DFT results

pristine Ir(111), band of the umbrella of CH3 bonded to Si (3 modes per cell) at the reacting site after the step SiHMe3 → SiMe3* + H*, 1.0 nm² cell | PBEsol (remark: such values missed their lab check in r2SCAN+rVV10; the product may have lower forms) | intensity-weighted harmonic frequency ΣI_iω_i/ΣI_i 1197 cm⁻¹
α-Al2O3 in R-3c, Ca on Al's site next to Si on Al's site, charge -2, C1 symmetry, local vibrational mode: the only one, mainly a stretch of O-Si | HSE06 at r²SCAN's lattice (remark: its lab check passed, but had no case like this) | harmonic wavenumber 941 cm⁻¹
amorphous InGaZnO4 with 6.9 OH/nm², band of the bend of OH bonded to two Zn (the lower in wavenumber of 2 such; 2 modes per cell) at the reacting site after the step O-MoO2Cl* + H2O → O-MoO2(OH)* + HCl (earlier: MoO2Cl2 binds at O-H and loses Cl as HCl), 1.2 nm² cell | PBEsol (remark: such values missed their lab check in r2SCAN+rVV10; one small patch, and a learned potential made the glass; the product may have lower forms) | intensity-weighted harmonic frequency ΣI_iω_i/ΣI_i 798 cm⁻¹
pristine Ru(0001), band of the Ru-O stretch of O bonded to C and Ru (2 modes per cell) at the reacting site before the step W(CO)5* → W(CO)4* + CO* (earlier: W(CO)6 dissociates at its bond to CO), 1.0 nm² cell | r²SCAN+rVV10 (remark: such values missed their lab check in r2SCAN+rVV10) | intensity-weighted harmonic frequency ΣI_iω_i/ΣI_i 322 cm⁻¹
α-cristobalite SiO2(101) with 4.9 single silanols per nm², band of the umbrella of CH3 bonded to C (2 modes per cell) at the reacting site after the step O-SiMe3* + AlMe2(OiPr) → O-AlMe(OiPr)* + SiMe4 (earlier: SiMe3(NMe2) binds at O-H and loses NMe2 as HNMe2), 1.6 nm² cell | PBEsol (remark: such values missed their lab check in r2SCAN+rVV10; the product may have lower forms) | intensity-weighted harmonic frequency ΣI_iω_i/ΣI_i 1334 cm⁻¹
4H-SiC, Si antisite on the C site paired with a Si antisite on the C site (Si_{C}–Si_{C}), 4H polytype, charge +2, Cs symmetry, local vibrational mode: the 2nd highest of 3, mostly of atoms other than the defect's Si, in a phonon gap | RPBE at r²SCAN's lattice (remark: its lab check passed, but had no case like this) | harmonic wavenumber 649 cm⁻¹
amorphous Si3N4 with 4.3 F and 4.3 NH per nm², band of the antisymmetric Si-N stretch of NH bonded to two Si (one mode per cell), 1.2 nm² cell | rev-vdW-DF2 (remark: such values missed their lab check in r2SCAN+rVV10; one small patch, and a learned potential made the glass) | harmonic wavenumber 934 cm⁻¹
2H-WSe2, Cl-on-Se substitution paired with an O-on-Se substitution (Cl_{Se}–O_{Se}), 2H polytype, at the measured lattice, charge 0, Cs symmetry, local vibrational mode: the highest of 4, mainly a stretch of W-O | HSE06 | harmonic vibrational frequency (72-site supercell, single k-point) 517 cm⁻¹
Si(001)-(2×1):Cl surface, band of the symmetric Si-Cl stretch of Cl bonded to Si (mixed with the Ge-Si stretch of Si bonded to three Cl and Ge; one mode per cell) at the reacting site after the step SiCl2(g) + Cl* → SiCl3* (at a surface Ge atom next to Si), 2.4 nm² cell | rev-vdW-DF2 (remark: the product may have lower forms) | harmonic wavenumber 490 cm⁻¹
Ge, substitutional C impurity paired with an O interstitial defect (C_{Ge}–O_{i}), at the measured lattice, charge 0, Cs symmetry, local vibrational mode: the 3rd highest of 5 | PBEsol | harmonic vibrational frequency (64-site supercell, single k-point) 516 cm⁻¹
CuAu-I ordered InGaAs2 in P-4m2, vacancy of In next to interstitial H, In and Ga in alternate (001) planes (the real alloy is mostly random), charge -1, Cs symmetry, local vibrational mode: the 2nd highest of 3, a bend or wag of H across its bond to As | HSE06 at r²SCAN's lattice | harmonic vibrational frequency (64-site supercell, single k-point) 613 cm⁻¹
HfZrO4 in Pc, N on O's site next to Sc on Hf's site, polar orthorhombic phase, Hf and Zr in alternate (001) planes, charge +1, at a 3-fold site of O, C1 symmetry, local vibrational mode: the only one, mainly a stretch of O-N | RPBE at r²SCAN's lattice (remark: its lab check passed, but had no case like this) | harmonic wavenumber 943 cm⁻¹
hydroxylated monoclinic ZrO2(-111), with 4.5 bridging OH per nm², band of the bend of OH bonded to Hf and two Zr (the higher in wavenumber of 2 such; one mode per cell) at the reacting site after the step O-H* + O-HfCl3* → (O)2HfCl2* + HCl (earlier: HfCl4 binds at O-H and loses Cl as HCl), 1.3 nm² cell | rev-vdW-DF2 (remark: such values missed their lab check in r2SCAN+rVV10; the product may have lower forms) | harmonic wavenumber 858 cm⁻¹
HfSiO4 in I41/amd, La on Hf's site next to interstitial H, charge 0, C1 symmetry, local vibrational mode: the 2nd highest of 4, a bend or wag of H across its bond to O | PBEsol at r²SCAN's lattice | harmonic vibrational frequency (96-site supercell, single k-point) 1256 cm⁻¹
hydroxylated monoclinic HfO2(-111), with 2.3 terminal OH and 2.3 bridging OH per nm², band of the Si-O stretch of O bonded to Hf and Si (one mode per cell) at the reacting site after the step O-H* + Si(nPr)Cl3 → O-Si(nPr)Cl2* + HCl, 1.3 nm² cell | rev-vdW-DF2 (remark: such values missed their lab check in r2SCAN+rVV10; the product may have lower forms) | harmonic wavenumber 856 cm⁻¹
wurtzite GaN in P63mc, Li on Ga's site next to Mg on Ga's site, charge -1, C1 but nearly Cs symmetry, local vibrational mode: the 2nd highest of 5, in a phonon gap | PBEsol at r²SCAN's lattice (remark: its lab check passed, but had no case like this) | harmonic wavenumber 453 cm⁻¹
half a monolayer of O in threefold-hollow sites on Mo(110), 2×1, band of the up-and-down vibration of H bonded to three Mo (mixed with the in-plane vibration of H bonded to three Mo; one mode per cell) at the reacting site after the step H2S → SH* + H* (H2S dissociates at a bond to H), 1.1 nm² cell | rev-vdW-DF2 (remark: such values missed their lab check in r2SCAN+rVV10; the product may have lower forms) | harmonic wavenumber 1324 cm⁻¹
2H-MoS2, Re-on-Mo substitution paired with a H interstitial defect (Re_{Mo}–H_{i}), 2H polytype, at the measured lattice, charge 0, Cs symmetry, local vibrational mode: the 3rd highest of 3, a bend or wag of H across its bond to S | HSE06 | harmonic wavenumber 737 cm⁻¹
pristine W(110), band of the in-plane vibration of H bonded to three W (mixed with the up-and-down vibration of H bonded to three W; the higher in wavenumber of 2 such; one mode per cell) at the reacting site after the step EtSH → SEt* + H* (EtSH dissociates at a bond to H), 1.1 nm² cell | r²SCAN+rVV10 (remark: such values missed their lab check in r2SCAN+rVV10; the product may have lower forms) | harmonic wavenumber 920 cm⁻¹ | harmonic wavenumber with deuterium substituted for hydrogen 651 cm⁻¹
wurtzite ZnO in P63mc, Ag on Zn's site next to S on O's site, charge 0, nearly C3v symmetry, local vibrational mode: the highest of 3, mainly a stretch of Ag-S, in a phonon gap | PBEsol at r²SCAN's lattice (remark: its lab check passed, but had no case like this) | harmonic wavenumber 347 cm⁻¹
C in Fd-3m, no. 227, substitutional Al impurity paired with the C self-interstitial (Al_{C}–C_{i}), charge -2, Cs symmetry, local vibrational mode: the 3rd highest of 5 found about its light atoms, mostly of atoms other than the defect's C | RPBE at r²SCAN's lattice (remark: the defect has a further local mode, which wasn't calculated) | harmonic wavenumber 1489 cm⁻¹
AlN, B-on-Al substitution paired with a Ca-on-Al substitution (B_{Al}–Ca_{Al}), charge +1, C1 symmetry, local vibrational mode: the 2nd highest of 2 | HSE06 at r²SCAN's lattice (remark: may lie within the host's longitudinal optical band) | harmonic wavenumber 972 cm⁻¹
GaP, N-on-P substitution paired with a Zn-on-Ga substitution (N_{P}–Zn_{Ga}), charge -1, C3v symmetry, local vibrational mode: the 2nd highest of 2 | PBEsol at r²SCAN's lattice | harmonic vibrational frequency (64-site supercell, single k-point) 440 cm⁻¹
ZnTe, Cl-on-Te substitution paired with a H interstitial defect (Cl_{Te}–H_{i}), charge 0, C2v symmetry, local vibrational mode: the 2nd highest of 4, a bend or wag of H across its bonds to Zn and Zn | r2SCAN | harmonic wavenumber 701 cm⁻¹ | harmonic vibrational frequency (64-site supercell, single k-point) 728 cm⁻¹ | harmonic vibrational frequency of the deuterated defect (H → D) 502 cm⁻¹ | harmonic wavenumber with ³⁷Cl in place of ³⁵Cl at the defect's Cl 701 cm⁻¹